First-principles data

## amorphous In-Zn-O with In:Zn = 1:1, Zn atom (bonded to 4 O; 2.59 Å from the defect) at interstitial H (charge -1; as H on metal; nearest metals In at 1.8 Å, Zn at 2.3 Å, Zn at 2.6 Å, Zn at 2.7 Å and In at 3.2 Å)
r²SCAN results
remark: not checked against measurements; a learned potential made the glass; usually not the lowest form at this charge; without the cell's charged background, about 0.2 eV higher per unit of positive charge; with the core hole its sign may differ
initial-state Zn 1s binding-energy shift (relative to its element's mean in the defect-free film): 0.18 eV
initial-state Zn 1s binding-energy shift (relative to the same atom without the defect): 0.26 eV

## gas-phase dissociative electron attachment e⁻ + Ni(dmamp) → Ni + dmamp⁻, dmamp: 1-dimethylamino-2-methyl-2-propoxo
PBE0-D3(BJ)//ωB97X-D3(BJ) results
remark: not checked against measurements; the double hybrid and the other functionals disagree
thermochemical threshold energy at 0 K: 1.68 eV

## Co native oxide surface model: wurtzite CoO(0001), 5.7 OH/nm², all bridging, reaction Ru(EtCp)2 → C14H17Ru* + H* (by C-H scission; Ru(EtCp)2 = bis(ethylcyclopentadienyl)ruthenium) at a full inhibitor layer of aniline (bound by aniline + OH* → C6H6N* + H2O; 3.6 per nm²), slab cell with a surface area of 1.40 nm²
rev-vdW-DF2//r²SCAN+rVV10 results
remark: not checked against measurements; other bonds change too; this method nearly closes the oxide's gap
reaction energy (from the separated reactants to the adsorbed products): 0.42 eV

## aqueous conversion of [VF(OH)(H2O)4]⁺ (octahedral, triplet) to [VF(OH)(H2O)3]⁺ (trigonal bipyramidal, triplet), equation balanced using liquid H2O
PBE0-D3(BJ)/SMD//B3LYP-D4 with no outer waters results
remark: not checked against measurements
standard Gibbs energy change at 25 °C: 14.6 kJ/mol

## scission of chemisorbed SiF into F and Si adatoms on Si-terminated Mo$_3$Si(110)
optB88-vdW//rev-vdW-DF2 results
remark: the same calculation in rev-vdW-DF2 missed its lab check
activation barrier from the adsorbed reactant: 0.52 eV

## the reaction CH3CHCH* → CH3CCH* + H* on Al-terminated Al3Ti(110)
rev-vdW-DF2 results
remark: this method missed its lab check
activation barrier from the adsorbed reactant: 0.59 eV

## α-cristobalite SiO$_2$(101) surface with a single-silanol density of 4.9 nm⁻², reaction O-SiH2(NHtBu)* + NH3 → O-SiH2(NH2)* + tBuNH2 (co-reactant's ligand exchange; following O-H* + SiH2(NHtBu)2 → O-SiH2(NHtBu)* + tBuNH2; the grafted Si is bonded to one O of the surface), lateral cell area of 1.63 nm²
ωB97M-V//r²SCAN+rVV10 results
remark: not checked against measurements; the by-product is still bonded
reaction energy (from the separated reactants to the adsorbed products, before desorption): 0.03 eV
desorption energy of the gaseous product: 0.40 eV

## the gas-phase ligand exchange SiHCl3 + Si2H6 → SiH2Cl2 + SiH3SiH2Cl
ωB97X-D3(BJ) results
reaction entropy at 298 K and 1 bar: 20.4 J/(mol K)
zero-point contribution to the reaction enthalpy: 2.2 kJ/mol